Simulation summary

Pt2PdTeSe5 [Cm] | DFT-r2SCAN (remark: doubtful: it relaxed to a cell whose proportions differ from the given one's by over 8%) | Debye temperature from elastic wave velocities 197.3 K
C7GeSi6 [Imm2, no. 44] | PET-OMat-S (machine-learned potential) | Debye temperature from elastic wave velocities 1039 K
ZnLuAlSe4 [I-4] | DFT-r2SCAN | Debye temperature from elastic wave velocities 168.8 K
CaCsP [P4/nmm, no. 129] | DFT-PBEsol | Debye temperature from elastic wave velocities 199.4 K